Calculated properties

- the reaction HCN* → CN* + H* on Si-terminated NiSi2(111): optB88-vdW//rev-vdW-DF2 (remark: not checked against measurements) reaction energy E_rxn, non-interacting separate adsorbates -0.12 eV
- loss of one Cl atom from adsorbed SiCl2 to the Rh(111) surface, leaving SiCl* and Cl*, at a silicon precoverage of 15.9 atoms per nm², supercell area of 1.01 nm²: harmonic transition-state theory on r²SCAN+rVV10//rev-vdW-DF2 (remark: the same calculation in rev-vdW-DF2 missed its lab check on clean surfaces' barriers; the slab's lower magnetic state isn't used) 200 °C forward rate constant, log10(k/s⁻¹) 8.6, 300 °C forward rate constant, log10(k/s⁻¹) 9.3, 400 °C forward rate constant, log10(k/s⁻¹) 9.7, log10 of the reverse rate constant in s⁻¹ at 300 °C, per site at unit coverages 9.6, base-10 logarithm of the reactive sticking coefficient at 300 °C 0.0